DFT results

Compound & Functional & Result \\
\hline
Hf (0001)/AgCd$_{2}$GaS$_{4}$ (110) stack & r²SCAN+rVV10 & shortest nearest-neighbour distance across the interface 2.47 angstrom; interface dipole Δ 0.153 eV \\
CaSc$_{2}$O$_{4}$ (100)/rhombohedral MoS$_{2}$ (0001) interface & r²SCAN+rVV10 with HSE06 band edges & VBO (CaSc$_{2}$O$_{4}$ − MoS$_{2}$) -0.177 eV; CBO (CaSc$_{2}$O$_{4}$ − MoS$_{2}$) 3.61 eV \\